## IrBaCsH6 (F-43m, no. 216), (110) slab, 11.7 Å thin film
vdW-DF3-opt1 results
valence band maximum below the vacuum level: 4.17 eV

## VCsO3 (Pbcm, no. 57), (010) slab, 12.1 Å thin film
r²SCAN results
valence band maximum below the vacuum level: 6.19 eV

## Co2Ge3O8 (C2/m, no. 12), (100) slab, 14.3 Å thin film
HSE results
valence band maximum below the vacuum level: 5.92 eV

## ordered Hf0.5Zr0.5S2 (C2/c, no. 15), sheet, 1L
HISS+SOC results
valence band maximum below the vacuum level: 7.41 eV